{"formula": "PtCrO₄ (platinum chromium oxide)", "sg": "I4₁md, #109", "xc": "r²SCAN", "states at Fermi level with spin-orbit coupling [per eV per atom]": 0.32, "cohesive energy with spin-orbit coupling [eV/atom]": 4.76}
{"formula": "Zn₃MnS₄ (zinc manganese sulfide)", "sg": "Pmn2₁, #31", "xc": "r²SCAN", "mean Bader basin volume (Zn) [Å³]": 13.2, "mean Bader basin volume (Mn) [Å³]": 14.3, "mean Bader basin volume (S) [Å³]": 28.3}
{"formula": "Ba-Au-Ga compound BaAu₄Ga", "sg": "C2/m, #12", "xc": "r²SCAN", "formation energy [eV per atom]": -0.5}
{"formula": "SmCoSb3", "sg": "Pbcm", "case": "121Sb Mössbauer spectrum", "xc": "r²SCAN", "mean isomer shift against InSb [mm/s]": -0.05}
{"formula": "ScUF₆ (scandium uranium fluoride)", "sg": "Fm-3m, #225", "xc": "r2SCAN+U", "computed least direct gap [eV]": 1.85, "computed band gap with spin-orbit coupling [eV]": 1.55}
{"formula": "La₂Ni₃AgGe₄ (lanthanum nickel silver germanide)", "sg": "P-4m2, #115", "xc": "r²SCAN", "colour CIELAB (L*)": 73, "colour CIELAB (a*)": -2, "colour CIELAB (b*)": 4, "colour CIELAB (C*)": 5}
{"formula": "SrPt2Al3", "sg": "C2/m", "xc": "r²SCAN", "electrons per atom (filled shells, Pt 5d)": 9.1, "band centre from the Fermi level (filled shells, Pt 5d) [eV]": -3.86, "electrons per atom (filled shells, Al 3p)": 2.3, "band centre from the Fermi level (filled shells, Al 3p) [eV]": -3.49}
{"formula": "LiMnAlH6", "sg": "P21/c", "xc": "r²SCAN", "mean Bader charge (Li) [e]": 0.91, "mean Bader charge (Mn) [e]": 0.65, "mean Bader charge (Al) [e]": 2.35, "mean Bader charge (H) [e]": -0.65}
{"formula": "C30H32N2O2S2Si2", "sg": "P-1", "xc": "r2SCAN+rVV10", "bulk over shear modulus": 3.08, "longitudinal sound speed [km/s]": 3.51, "transverse sound speed [km/s]": 1.67, "mean sound speed [km/s]": 1.88, "Debye temperature [K]": 256, "minimum lattice thermal conductivity [W/(m K)]": 0.80}
{"formula": "BiMn₂SnO₆ (bismuth manganese tin oxide)", "sg": "P1, #1", "xc": "r2SCAN+U", "electrons per atom (filled shells, Bi 6s)": 1.8, "band centre from the valence band top (filled shells, Bi 6s) [eV]": -8.71, "electrons per atom (filled shells, Bi 6p)": 1.3, "band centre from the valence band top (filled shells, Bi 6p) [eV]": -4.55, "electrons per atom (filled shells, Mn 3d)": 5.0, "band centre from the valence band top (filled shells, Mn 3d) [eV]": -3.04}
{"formula": "(NH₄)₂Mn(H₂P₂O₇)₂·2H₂O", "sg": "P-1, #2", "xc": "r2SCAN+U+rVV10", "Curie Weiss temperature [K]": -0.27}
{"formula": "K₃Mg₂CdH₉ (potassium magnesium cadmium hydride)", "sg": "P-3m1, #164", "xc": "r²SCAN", "mean electron effective mass [electron masses]": 0.33}
{"formula": "RaMn(PO₄)₂", "sg": "C2/m, #12", "xc": "r2SCAN+U", "electrons per atom (filled shells, Mn 3d)": 4.7, "band centre from the valence band top (filled shells, Mn 3d) [eV]": -4.20, "electrons per atom (filled shells, P 3p)": 1.0, "band centre from the valence band top (filled shells, P 3p) [eV]": -4.96, "electrons per atom (filled shells, O 2p)": 5.0, "band centre from the valence band top (filled shells, O 2p) [eV]": -2.78}
{"formula": "Gd-Rh-Pt compound GdRhPt", "sg": "Imma, #74", "xc": "r²SCAN", "states at Fermi level with spin-orbit coupling [per eV per atom]": 0.73}
{"formula": "La2PdCuAs2O2", "sg": "P-4m2", "xc": "r²SCAN", "permittivity at 633 nm (ε1)": 8.2, "permittivity at 633 nm (ε2)": 1.0}
{"formula": "La-Ag-In compound LaAgIn₃", "sg": "C2/m, #12", "xc": "r²SCAN", "states at the Fermi level per eV per atom of its element (La 5d)": 0.68, "states at the Fermi level per eV per atom of its element (La 4f)": 0.094, "states at the Fermi level per eV per atom of its element (Ag 4d)": 0.044, "states at the Fermi level per eV per atom of its element (In 5s)": 0.052, "states at the Fermi level per eV per atom of its element (In 5p)": 0.29}
{"formula": "Ca-Mg-Zn compound Ca₃MgZn", "sg": "Cmcm, #63", "xc": "r²SCAN", "computed band gap [eV]": 0.0}
{"formula": "K₂CeScS₄ (potassium cerium scandium sulfide)", "sg": "P2/m, #10", "xc": "r2SCAN+rVV10", "site moments (Ce) [μB]": 0.98}
{"formula": "γ-GeSe", "sg": "P6₃mc, #186", "xc": "r2SCAN+rVV10", "mean Bader basin volume (Ge) [Å³]": 17.4, "mean Bader basin volume (Se) [Å³]": 30.0}
{"formula": "C₁₈H₁₂N₂NiS₂", "sg": "P2₁/c, #14", "xc": "r2SCAN+rVV10", "magnetisation [T]": 0.069}
{"formula": "NaBeCrS₃ (sodium beryllium chromium sulfide)", "sg": "Cmcm, #63", "xc": "HSE06", "computed least direct gap [eV]": 2.42}
{"formula": "Pd-Pt-Zn compound PdPtZn", "sg": "I4mm, #107", "xc": "r²SCAN", "states at Fermi level with spin-orbit coupling [per eV per atom]": 0.36}
{"formula": "RbGdTe4", "sg": "P4/nbm", "xc": "r2SCAN+rVV10", "largest spin moment within a sphere [μB]": 7.07}
{"formula": "Na₃Ce₂Cl₈ (sodium cerium chloride)", "sg": "C2/m, #12", "xc": "HSE06", "computed least direct gap [eV]": 0.40}
{"formula": "AgAu₅Sb (silver gold antimonide)", "sg": "P4/mmm, #123", "xc": "r²SCAN", "bulk modulus [GPa]": 112}
{"formula": "CsZn2ScBr8", "sg": "R-3", "xc": "r2SCAN+rVV10", "computed band gap [eV]": 2.6}
{"formula": "C₁₀H₁₃N₅OS", "sg": "C2, #5", "xc": "r2SCAN+rVV10", "electron mass (along b) [m_e]": 4.3, "electron mass (at 22° from [10−1]) [m_e]": 7.8, "electron mass (along [101]) [m_e]": 25}
{"formula": "Rb₂NaNpO₄ (rubidium sodium neptunium oxide)", "sg": "P2/m, #10", "xc": "r²SCAN", "effective density of valence states at 300 K [per cm³]": 1.3e+21, "distance to the next valence band of its spin [eV]": 0.48, "distance to the valence top of the other spin [eV]": 1.71}
{"formula": "Ba₂Pt₄AuGe₃ (barium platinum gold germanide)", "sg": "P-4m2, #115", "xc": "r²SCAN", "permittivity at 633 nm (ε1)": -0.81, "permittivity at 633 nm (ε2)": 12}
{"formula": "Y2InSn", "sg": "Amm2", "xc": "r²SCAN", "mean Bader basin volume (Y) [Å³]": 18.7, "mean Bader basin volume (In) [Å³]": 35.8, "mean Bader basin volume (Sn) [Å³]": 38.4}
{"formula": "LaMgCuGe₂ (lanthanum magnesium copper germanide)", "sg": "I-4m2, #119", "xc": "r²SCAN", "colour CIELAB (L*)": 77, "colour CIELAB (a*)": -3, "colour CIELAB (b*)": 1, "colour CIELAB (C*)": 3}
{"formula": "LiReBr₆ (lithium rhenium bromide)", "sg": "C2/m, #12", "xc": "r2SCAN+rVV10", "net magnetic moment [μB per atom]": 0.2}